amorphous InGaZnO4, In atom (with a share of the trapped electrons; neighbours O at 2.14, 2.22, 2.24, 2.41 and 2.47 Å; nearest metal Zn at 2.61 Å; 2.01 Å from the defect) at an O vacancy holding one H (charge -1; as H on metal; the missing O was bonded to 3 In and 1 Zn; nearest metals Zn at 1.7 Å, In at 2.0 Å, In at 2.3 Å, In at 2.3 Å and Zn at 3.0 Å); LAK on r²SCAN geometries (remark: such values missed their lab check, which had only other elements; a learned potential made the glass; it may ionize in a larger cell; metals trap two of the electrons, and in HSE06 such forms are almost never as stable as charge +1; the sign means little, as η is near 1); QCC C_Q for In-115 205 MHz; quadrupolar asymmetry parameter ηQ 0.97